First-principles data

## Ca2ZrTiO6 (C2/m)
PBE results
remark: doubtful: the cell and its end members may not have kept one structure
mixing energy relative to CaTiO3 and CaZrO3 in the Imma structure: 11.74 meV atom⁻¹